Within PBEsol on r²SCAN geometries, the model's only Ti atom bonded to three Al, two Hf, one C and one O in the electrode in a stack of amorphous HfO2 layer between (001)-oriented Ti3AlC electrodes (remark: atoms' shifts narrowly missed their lab check; one small model of the interface; the stack's own moments are left out) is found to have an initial-state Ti 2p core-level shift relative to the average line inside the electrode of 0.37 eV.
Within PBEsol on r²SCAN geometries, the model's only Ti atom bonded to five N in the electrode in a stack of TiN(001)/m-ZrO2(010)/TiN(001) stack (remark: atoms' shifts narrowly missed their lab check; one small model of the interface; the stack has a lower, rebuilt form; the stack's own moments are left out) is found to have an initial-state Ti 2p core-level shift relative to the average line inside the electrode of -0.11 eV.
The model's only Ti atom bonded to five N in the electrode in a stack of amorphous Al2O3 between TiN(001) electrodes was studied in PBEsol on r²SCAN geometries (remark: atoms' shifts narrowly missed their lab check; one small model of the interface; the stack has a lower, rebuilt form), where its initial-state Ti 2p core-level shift relative to the average line inside the electrode equals 0.04 eV.